Simulation summary

| crystal | case | theory | remark | +1/0 trap level above the valence band edge of amorphous InGa3Zn2O8 [eV] |
|---|---|---|---|---|
| Ga_Al defect near the interface between amorphous Al2O3 and the amorphous InGa3Zn2O8 beneath it | interface 1, depth 5.1 Å into a-Al2O3, 6 oxygen neighbors | r²SCAN | one site in one model; one charge is only metastable; the glass itself may hold the carrier; the same calculation in HSE06 missed its lab check | 0.23 |